* NaInSe2 [P-3m1]: r2SCAN cell length a 3.981 Å, c-axis lattice parameter 7.042 Å, volumetric mass density 5.081 g/cc, average nearest-neighbor distance ⟨d$_{NN}$⟩ 2.838 Å